{"compound": "Mn3Pd12Ag", "space_group": "P4/mmm", "method": "r²SCAN", "formation energy from the elements [eV/atom]": -0.3}
{"compound": "FrRbH2Cl4", "space_group": "I422", "method": "r2SCAN+rVV10", "formation energy from the elements [eV/atom]": -1.5}
{"compound": "C6H16FeN2O6P2", "space_group": "P-1, No. 2", "method": "r2SCAN+rVV10", "formation energy from the elements [eV/atom]": -0.4}
{"compound": "Ba3DyRu2O9", "space_group": "P63/mmc, No. 194", "method": "r²SCAN", "formation energy from the elements [eV/atom]": -2.5}